Computed values

chromium-doped GaN, hexagonal BN-like polymorph with planarity enforced, 25% cation-site doping, zero external stress, random alloy modelled by one Ga36Cr12N48 SQS / r2SCAN+rVV10 (remark: an electronic state is unsure) / V/N_cation 21.81 Å3 / c-to-a ratio 1.322 / overall spin moment of the cell obtained from a parallel-spin initial guess 36 μB